Simulation summary

Within HSE06, VMnCd (I4mm) (remark: without LO-TO splitting) is found to have a highest-frequency Γ mode without LO–TO splitting of 327 cm⁻¹. Within vdW-DF3-opt2, YCuAl5 (P4/mmm) is found to have a density of states N(E) averaged over approximately EF ± 0.2 eV of 0.349 states/eV per atom. NaMg2Cd2P3 (R-3m) was studied in MACE-MPA-0 (machine-learned potential) (remark: without LO-TO splitting), where its highest-frequency Γ mode without LO–TO splitting equals 339 cm⁻¹. MoNi2Al (P4/mmm) was studied in MACE-MPA-0 (machine-learned potential), where its elastic modulus C44 equals 135.4 GPa, its νH equals 0.314, its aggregate compressional wave velocity VP equals 6.394 km s⁻¹, its shear sound speed (polycrystalline) equals 3.328 km s⁻¹ and its ΘD (elastic) equals 477.6 K.